Computed values

We ran HSE03 on orthorhombic Al3 As2 Sb1 (space group #36) and found that its calculated bandgap is 1.71 eV.
We ran DFT (LDA) on LaNi4Al (space group Cmmm) and found that its density of states within about 0.2 eV of the Fermi energy is 0.428 states/eV per atom.
When beta-BeO is calculated with LDA+U, the static relative permittivity is 6.7. In the lab, BeO (P63mc) shows a static permittivity of 6.6 (microwave).
When Zn3Al (space group C2/m) is calculated with DFT-r2SCAN, the min. optical phonon freq. at Γ (imag. as negative) is 83.49 cm-1.